At the PET-OMat-S (machine-learned potential) level, the neutral cobalt vacancy (V_Co) (11-fold site) in Ti3Co2Pd2As4 (Pm) (33-site supercell, all Δμ = 0 relative to the elemental phases) shows a formation energy of 1.00 eV.
At the optB88-vdW level, a neutral native gallium interstitial (Ga_i) in YPdGa2Al4 (P4/mmm) (32-atom simulation cell) shows a N(E) within ~0.4 eV of EF of 0.259 states/eV per atom.
At the LDA level, the (110) surface of ZrAg2In (P4mm) (6.8 Å film) shows a calculated VBM–CBM gap of 0.00 eV.
According to r²SCAN+D4, Cu2In(001) (Cmcm) (d_slab = 6.4 Å) (remark: doubtful) has a N(E) within ~0.2 eV of EF of 0.465 states/eV per atom.
At the LDA level, a neutral lanthanum-on-calcium antisite (La_Ca) (site 1 of 2) in Ca3Mg4La (P4/mmm) (32-atom simulation cell) shows a N(E) within ~0.4 eV of EF of 0.874 states/eV per atom.
According to PBEsol, a magnesium dopant on a silver site (Mg_Ag) (site 1 of 2) in Pt5Ag3 (C2/m) (site fraction 1/9) has a N(E) within ~0.4 eV of EF of 0.881 states/eV per atom.
At the r²SCAN+SOC level, Ta5MoIr6 (Cm) (near configuration) shows a N(E) within ~0.4 eV of EF of 0.701 states/eV per atom.
At the SevenNet-0 (machine-learned potential) level, Ni3AuInBi(11-20) (P3m1) (d_slab = 4.4 Å) shows a surface energy γ of 0.58 J/m^2.
At the PBEsol level, Ti3AgTe6 (R-3) shows a B0 of 43 GPa.
According to HSE06, the (010) surface of Ca2N2I (C2/c) (8.1 Å film) (remark: doubtful: this k-mesh is coarse for a metal) has an electron affinity (EA) of 1.90 eV.
According to r²SCAN, Ti3V3Pt2 (R32) has an atomic volume of 14.7 A^3/atom.
According to PBEsol, the neutral sulfur vacancy (V_S) (site 4 of 8) in Mg2CdZnS4 (P3m1) (48-site supercell, all Δμ = 0 relative to the elemental phases) has a formation energy of 3.31 eV.
At the r²SCAN+rVV10 level, HgZn4S2Te3(11-20) (R3m) (d_slab = 6.2 Å) shows an electron affinity (EA) of 3.69 eV.
According to PBEsol, a vanadium dopant on a platinum site in PtS (P42/mmc) (site fraction 1/16) (remark: doubtful) has a total spin magnetic moment of the cell of 3.002 μ_B.
According to PBEsol, Ca3Zn2Ga(10-10) (P-3m1) (d_slab = 13.3 Å) has a N(E) within ~0.2 eV of EF of 0.744 states/eV per atom.
According to HSE06, In2Sn7(10-10) (P-31m) (d_slab = 9.8 Å) (remark: doubtful: it includes the strain energy of another functional's geometry) has a surface energy γ of 0.38 J/m^2.